Simulation summary

formula; symmetry; method; result
CdAgCuGeSe2Te2; P1; PET-MAD-S 1.6 (machine-learned potential); "Voigt–Reuss–Hill shear modulus 16.84 GPa; VRH Young's modulus 45.30 GPa; Poisson's ratio (Hill) 0.345; longitudinal wave speed c_L in a polycrystal 3.495 km s⁻¹; S-wave velocity of the polycrystalline material 1.701 km s⁻¹; Θ_D (elastic) 188.6 K"
TlZnSbBr6; P312; PET-OMAD-S (machine-learned potential); "Voigt–Reuss–Hill shear modulus 5.29 GPa; VRH Young's modulus 14.36 GPa; elastic tensor component C11 33.12 GPa; elastic tensor component C12 20.18 GPa; elastic tensor component C13 14.30 GPa; elastic tensor component C33 14.10 GPa"
Al3Ga2PdMg3; P-62m; PET-MAD-S 1.6 (machine-learned potential); "Voigt–Reuss–Hill shear modulus 29.26 GPa; VRH Young's modulus 76.91 GPa; elastic tensor component C11 107.1 GPa; elastic tensor component C12 36.23 GPa; elastic tensor component C13 61.60 GPa; elastic tensor component C33 89.44 GPa"
Zr4TiTaN6; Amm2; PET-MAD-S 1.6 (machine-learned potential); "Voigt–Reuss–Hill shear modulus 174.3 GPa; VRH Young's modulus 420.2 GPa; Poisson's ratio (Hill) 0.205; longitudinal wave speed c_L in a polycrystal 7.546 km s⁻¹; S-wave velocity of the polycrystalline material 4.596 km s⁻¹; Θ_D (elastic) 672.3 K"